Simulation summary

## amorphous Ga-Zn oxide (Ga:Zn = 5:1), O atom (bonded to 4 Ga at 1.88 to 2.14 Å), defect-free, quenched sample 7
HSE06 on r2SCAN geometries results
remark: such values missed their lab check; a learned potential made the glass
¹⁷O NMR quadrupolar coupling parameter C_Q: -1.89 MHz